First-principles data

We ran PBEsol on the band of the Si-H stretch of SiH bonded to three Si (one mode per cell) at the reacting site after the step PH3(g) → PH2* + H* (at the two atoms of one dimer (bare Si and bare Si)) on clean Si(001)-(2×1) surface (A_cell = 2.4 nm²) (remark: not checked against measurements; the product may have lower forms) and found that its integrated IR absorption intensity per cell, polarised along the surface normal is 9.0 km/mol. When the band of the Hf-O stretch of OH bonded to Hf (one mode per cell) at the reacting site after the step O-HfCl3* + H2O → O-HfCl2(OH)* + HCl (earlier: HfCl4 binds at O-H and loses Cl as HCl) on low-cristobalite SiO₂(101) (single-silanol coverage: 4.9 nm⁻²) (A_cell = 1.6 nm²) is calculated with PBEsol (remark: not checked against measurements; the product may have lower forms; less sure, as it couples to atoms that were held; rough, from few k-points), the IR intensity per cell summed over both in-plane directions is 210 km/mol.